Simulation summary

Within LAK, Ta4VW in Pmma (remark: doubtful: it includes the strain energy of another functional's geometry) is found to have an energy relative to the Pmmm ordering of -3.464 meV per atom.
Y2ScInN4 in #5 was studied in HSE06, where its energy relative to the Pmmm ordering equals -18.11 meV per atom.
Within r2SCAN+D4, MgCdB4 in #69 (remark: doubtful: it includes the strain energy of another functional's geometry) is found to have an energy relative to the Pmmm ordering of -2.009 meV per atom.
PbCd2SnSe4 in #69 was studied in r2SCAN, where its energy relative to the Pmmm ordering equals -24.65 meV per atom.
VZnHgGa in #38 was studied in HSE06 (remark: doubtful: it includes the strain energy of another functional's geometry), where its energy relative to the Pmmm ordering equals 9.955 meV per atom.
Within LDA, Ba2AgAuIn in Pmmn (remark: doubtful: it includes the strain energy of another functional's geometry) is found to have an energy relative to the Pmmm ordering of -4.824 meV per atom.
HfZr2TiN4 in #25 was studied in HSEsol (remark: doubtful: it includes the strain energy of another functional's geometry), where its energy relative to the Pmmm ordering equals -9.577 meV per atom.
Pb4SSeTe2 in #5 was studied in PET-OMAD-S (machine-learned potential) (remark: doubtful: the cells may differ in a second way, such as a distortion that only some of them made, so their differences needn't come from the stated change), where its energy relative to the Pmmm ordering equals -22.56 meV per atom.
Within BEEF-vdW, FePd2PtNi4 in #10 (remark: doubtful: it includes the strain energy of another functional's geometry) is found to have an energy relative to the Pmmm ordering of 2.785 meV per atom.
W2Mo4AlGa in P1 was studied in r2SCAN+SOC (remark: doubtful: it includes the strain energy of another functional's geometry), where its energy relative to the Pmmm ordering equals -1.107 meV per atom.
NiPdIn2 in #47 (P4/mmm-ordered) was studied in HSE06 (remark: doubtful: it includes the strain energy of another functional's geometry), where its energy relative to the Pmmm ordering equals 15.01 meV per atom.
Within r2SCAN, Au3AgBi2In2 in Cm (remark: doubtful: it includes the strain energy of another functional's geometry) is found to have an energy relative to the Pmmm ordering of -90.40 meV per atom.